Calculated properties

HISS predicts that a Cu dopant on a Hf site in monoclinic HfO2 (P21/c, no. 14) (total spin moment of 2 μB in the -1 charge state and 1 μB in the -2 charge state, with a metastable structure in the -1 charge state) (remark: the host also self-traps holes; such values missed their lab check) has a vertical PL energy, valence band hole captured by the defect at q = -2 of 0.43 eV and a vertical valence-band-to-defect transition energy, initial charge -1 of 3.41 eV.